{"formula": "AgPt₉Ni₂", "sg": "P4/mmm", "xc": "DFT (r2SCAN)", "nearest neighbours (Ni–Pt) [Å]": 2.70, "nearest neighbours (Pt–Pt) [Å]": 2.71, "nearest neighbours (Pt–Ag) [Å]": 2.75}